First-principles data

According to transition-state theory on rev-vdW-DF2//r²SCAN+rVV10, the etch step H2O2(g) → H2O (near the surface, with no covalent bond to it) + O (on the site's own Si and its neighbour Si), with the surface's Si-Si (the named bond) parted (the first reaction of H2O2 near the Si-Si dimer bond of (*Ge)(*Si)(*SiH)SiH; Ge in place of one of the site's Si neighbours) on Si(100)-(2×1):H with one H on each dimer atom (1.18 nm² cell) (remark: r2SCAN+rVV10 missed its lab check on barriers; another bond may react more easily) has a base-10 logarithm of the forward rate per unoccupied site in s⁻¹, from the gas at 1 Torr, 25 °C of -3.8, a base-10 logarithm of the forward rate per unoccupied site in s⁻¹, from the gas at 1 Torr, 250 °C of -1.1, a base-10 logarithm of the forward rate per unoccupied site in s⁻¹, from the gas at 1 Torr, 600 °C of 0.6, a log10(k/s⁻¹) from the adsorbed state at 25 °C of 3.1 and a log10(k/s⁻¹) from the adsorbed state at 250 °C of 6.9.

According to transition-state theory on HSE06-D3(BJ)//r²SCAN+rVV10, the etch step (*Ge)2(*SiH)GeH + HF(g) → (*Ge)2(*SiH)GeF + H2(g) (HF replacing H) on Si0.5Ge0.5(100)(2×1) with one H per dimer atom (1.22 nm² cell) (remark: r2SCAN+rVV10 missed its lab check on barriers; a lower path may exist; one random arrangement of the alloy) has a base-10 logarithm of the forward rate per unoccupied site in s⁻¹, from the gas at 1 Torr, 25 °C of -19.4, a base-10 logarithm of the forward rate per unoccupied site in s⁻¹, from the gas at 1 Torr, 250 °C of -9.5, a base-10 logarithm of the forward rate per unoccupied site in s⁻¹, from the gas at 1 Torr, 600 °C of -4.1, a log10(k/s⁻¹) from the adsorbed state at 25 °C of -13.2 and a log10(k/s⁻¹) from the adsorbed state at 250 °C of -2.2.

According to transition-state theory on r²SCAN+rVV10, the reaction O-H* + MoO2Cl2 → O-MoO2Cl* + HCl (first ligand exchange) on 4H-SiC(0001), with one OH on each top Si atom (0.98 nm² cell) (remark: this method missed its lab check on barriers; a higher saddle may lie on the way; on the hexagonally stacked one of this polytype's two terraces) has a log10 of the rate in s⁻¹ per unoccupied site for gas-phase reactant at 1 Torr crossing the barrier at 100 °C of -4.0, a log10 of the rate in s⁻¹ per unoccupied site for gas-phase reactant at 1 Torr crossing the barrier at 200 °C of -3.4, a log10 of the rate in s⁻¹ per unoccupied site for gas-phase reactant at 1 Torr crossing the barrier at 300 °C of -3.0, a log10 of the rate in s⁻¹ per unoccupied site for gas-phase reactant at 1 Torr crossing the barrier at 400 °C of -2.6, a log10(k/s⁻¹) from the adsorbed state at 100 °C of 2.4 and a log10(k/s⁻¹) from the adsorbed state at 200 °C of 4.1.

At the transition-state theory on rev-vdW-DF2//r²SCAN+rVV10 level, the etch step (*N)2(*NH)Si(NH2) + HF(g) → (*N)2SiF(NH2)···*NH2 (HF adding across the Si-N back bond (to *NH)) on amorphous Si3N4 with 4.3 NH2 and 4.3 NH per nm² (at the Si that starts bonded to N at 1.71, N at 1.71, N at 1.81 and N at 1.85 Å, 1.16 nm² cell) (remark: r2SCAN+rVV10 missed its lab check on barriers; a lower path may exist; its edge-sharing tetrahedra may be unusually reactive; one patch of a glass that a learned potential made; one site of one small amorphous model; the surface is metastable, as it has a lower form) shows a log10 of the forward rate per vacant site (s⁻¹) from the gas at a reactant partial pressure of 1 Torr and 250 °C of -5.2, a log10 of the forward rate per vacant site (s⁻¹) from the gas at a reactant partial pressure of 1 Torr and 600 °C of -2.3, a log10(k/s⁻¹) for barrier crossing from the adsorbed state at 25 °C of -15.6, a log10(k/s⁻¹) for barrier crossing from the adsorbed state at 250 °C of -3.7 and a log10(k/s⁻¹) for barrier crossing from the adsorbed state at 600 °C of 2.6.